DFT results

Within PBEsol, a Nb<sub>4</sub>GeSe<sub>8</sub>(001) slab [F-43m] (film thickness 10.4 Å) is found to have a surface energy of 0.39 J/m2.
a Hf<sub>2</sub>AlC MAX phase(11-20) slab [P6<sub>3</sub>/mmc] (film thickness 8.1 Å) was studied in PBEsol, where its surface energy equals 2.51 J/m2.
The (10-11) surface of RhPt intermetallic [R-3m] (film thickness 4.7 Å) was studied in WC (remark: doubtful: it includes the strain energy of another functional's geometry), where its surface energy equals 2.49 J/m2.
Within vdW-DF3-opt1, the (111) surface of Ni2Si [Fm-3m] (12.1 Å film) (remark: doubtful: it includes the strain energy of another functional's geometry) is found to have a surface energy of 1.66 J/m2.
The (100) surface of Sc5PSe4 [I4/m] (17.0 Å film) was studied in LDA (remark: doubtful: it includes the strain energy of another functional's geometry), where its surface energy equals 1.08 J/m2.
The (0001) surface of Li<sub>2</sub>NiO<sub>2</sub> (lithium nickel oxide) [P-3m1] (film thickness 14.8 Å) was studied in PBEsol+U, where its surface energy equals 0.56 J/m2.
The (11-20) surface of Ir<sub>2</sub>CoAl intermetallic [P3m1] (film thickness 6.8 Å) was studied in r²SCAN (remark: doubtful), where its surface energy equals 2.43 J/m2.
Within r2SCAN+D3(BJ), the (101) surface of Nb<sub>5</sub>Pd<sub>4</sub>Au intermetallic [P4/mmm] (film thickness 11.1 Å) (remark: doubtful: it includes the strain energy of another functional's geometry) is found to have a surface energy of 2.78 J/m2.
Within vdW-DF2, the (101) surface of Ti<sub>2</sub>Rh<sub>4</sub>Ni<sub>2</sub>B (titanium rhodium nickel boride) [I4/mmm] (film thickness 17.7 Å) (remark: doubtful: it includes the strain energy of another functional's geometry) is found to have a surface energy of 1.69 J/m2.
The (010) surface of TaNbCo<sub>2</sub> intermetallic [P2<sub>1</sub>/m] (film thickness 3.9 Å) was studied in MACE-MPA-0 (machine-learned potential), where its surface energy equals 2.35 J/m2.
Within WC, the (110) surface of Mg<sub>2</sub>Rh intermetallic [Cmcm] (film thickness 12.4 Å) (remark: doubtful: it includes the strain energy of another functional's geometry) is found to have a surface energy of 1.58 J/m2.
The (001) surface of Pd<sub>2</sub>Cu intermetallic [I4/mmm] (film thickness 11.0 Å) was studied in HISS (remark: doubtful: it includes the strain energy of another functional's geometry), where its surface energy equals 1.46 J/m2.
Within HISS, the (100) surface of Ir<sub>5</sub>Rh<sub>4</sub> intermetallic [I4/mmm] (film thickness 16.1 Å) (remark: doubtful: it includes the strain energy of another functional's geometry) is found to have a surface energy of 3.00 J/m2.
Within HSE06, the (010) surface of Ag2HgGeS3Te [Cm] (8.0 Å film) is found to have a surface energy of 0.19 J/m2.
The (10-10) surface of Nb<sub>2</sub>Cu<sub>3</sub>Al intermetallic [P6<sub>3</sub>/mmc] (film thickness 12.8 Å) was studied in r2SCAN+D3(BJ) (remark: doubtful: it includes the strain energy of another functional's geometry), where its surface energy equals 2.61 J/m2.
The (001) surface of Ti2ZnO [Cmcm] (4.1 Å film) was studied in r²SCAN, where its surface energy equals 1.44 J/m2.
Within WC, a Sc<sub>5</sub>Se<sub>4</sub>S(110) slab [I4/m] (film thickness 12.0 Å) (remark: doubtful: it includes the strain energy of another functional's geometry) is found to have a surface energy of 0.80 J/m2.
Within rev-vdW-DF2, a W<sub>2</sub>MoGe<sub>2</sub>Si<sub>4</sub>(110) slab [I4mm] (film thickness 6.9 Å) (remark: doubtful: it includes the strain energy of another functional's geometry) is found to have a surface energy of 2.26 J/m2.
an anatase-type zirconia(110) slab [I4<sub>1</sub>/amd] (film thickness 7.1 Å) was studied in PBEsol, where its surface energy equals 1.69 J/m2. Experimentally, ZrO2 (amorphous) has a mean surface energy of 0.7 J/m² (surface enthalpy, derived from experimental data).
The (010) surface of Y3Au2Ge4 [C2/m] (4.4 Å film) was studied in PET-OMat-S (machine-learned potential), where its surface energy equals 0.85 J/m2.
The (100) surface of Mn2FeNi [I-4m2] (7.0 Å film) was studied in MEAM (force field), where its surface energy equals 1.90 J/m2.
Within PBEsol, the (100) surface of HfTaAu intermetallic [P4/nmm] (film thickness 8.6 Å) is found to have a surface energy of 2.33 J/m2.
The (110) surface of Ta<sub>5</sub>W<sub>4</sub>Pt intermetallic [P4/mmm] (film thickness 9.1 Å) was studied in r2SCAN+SOC (remark: doubtful: it includes the strain energy of another functional's geometry), where its surface energy equals 2.86 J/m2.
Within SevenNet-0 (machine-learned potential), the (110) surface of Li2CaI4 [C2/m] (13.0 Å film) is found to have a surface energy of 0.14 J/m2.